compound  space group  system  method  remark  theoretical energy band gap [eV]
orthorhombic niobium cobalt phosphide (NbCoP)  Pnma  (010) facet, 3.6 Å film  vdW-DF-cx  -  0.00
SrNiF4  -  (010) film, about 7 Å thick (on the ordered crystal's own axes)  BEEF-vdW  not the ground state  1.35
trigonal Ti-Rh-Cu compound Ti<sub>2</sub>Rh<sub>3</sub>Cu  P-3m1  -  HSE06  -  0.00
VCr  Fd-3m  (111) surface, 10.0 Å film  r²SCAN+rVV10  -  0.00